Calculated properties

formula, space group, functional, plasma frequency [eV], rms Fermi velocity [×10⁵ m/s], resistivity times mean free path [×10⁻¹⁶ Ω m²], lowest plasma frequency [eV], highest plasma frequency [eV], resistivity times mean free path along best axis [×10⁻¹⁶ Ω m²]
NiMn2Te6, P-31m, r²SCAN+rVV10, 3.54, 5.51, 23.1, 3.42, 3.78, 20.4
SrCaPt2Sn4, Amm2, DFT (r2SCAN), 4.49, 7.88, 20.1, 4.28, 4.76, 16.7